DFT results

## GeSbF5 in P1
DFT (r2SCAN) results
remark: signs depend on the cell's orientation
d$_{31}$ (SHG): 1.10 pm/V
d$_{33}$ (SHG): 0.73 pm/V
d$_{16}$ (SHG): 0.69 pm/V
d$_{12}$ (SHG): -0.56 pm/V
d$_{32}$ (SHG): 0.47 pm/V
d$_{13}$ (SHG): 0.45 pm/V

## bismuth tin oxide Bi$_{12}$SnO$_{20}$ in I23
DFT (r2SCAN) results
remark: signs depend on the cell's orientation
d$_{14}$ (SHG): -3.08 pm/V